Simulation summary

[a mean-field microkinetic model on optB88-vdW//rev-vdW-DF2 (worse than guessing on published processes)] thermal atomic layer deposition of rhodium on Rh(111) from (1,3-butadiene)(cyclopentadienyl)rhodium with CH₃CH₂OH as the co-reactant, doses: 10 Pa for 2 s then 100 Pa for 10 s, with 5 s purges (remark: this model missed its lab check; the precursor already loosens a ligand as it lands; the model has no sink for the precursor's carbon, so any that stays limits growth; no growth of Rh, with solid C favoured; that may be false, as this functional puts deposition too far uphill; not yet steady): net Rh growth per cycle (100 °C) = 0.010 atoms/nm²